Calculated properties

LAK run on CaZrGeO5 in C2/c, #15 (remark: doubtful: it includes the strain energy of another functional's geometry) finished: formation energy from the elements = -3.03 eV/atom
r2SCAN-L run on Ti2Sn3C5 in P3m1 finished: harmonic mean of the directional hole effective masses = 0.443 mₑ
DFT (r2SCAN) run on CrWPt8Pd2 in Fmmm, #69 finished: theoretical band-gap energy = 0.00 eV
DFT (LDA) run on BeMgSe2 in P-4m2, #115 finished: harmonic mean of the directional hole effective masses = 0.438 mₑ, isotropic shear modulus μ (Hill approximation) = 26.59 GPa, aggregate Young's modulus Y (VRH) = 70.19 GPa, second-order elastic constant C11 = 110.3 GPa, second-order elastic constant C12 = 26.24 GPa
GW (G0W0@PBE) run on NaHf2N3 in P-3m1 finished: theoretical smallest direct gap = 3.548 eV
MACE-MPA-0 (machine-learned potential) run on BaLaNO in R3m, +1% biaxial strain in the (10-10) plane finished: mean atomic volume = 20.3 Å³/atom
DFT (PBEsol) run on Zn3Al in C2/m, #12, biaxially strained by +1% in the (010) plane (remark: without LO-TO splitting) finished: top zone-centre optical mode = 272 cm⁻¹
DD-RSH-CAM run on M'-LuTaO4 in P2/c, +1.2% biaxial strain in the (100) plane finished: theoretical band-gap energy = 7.05 eV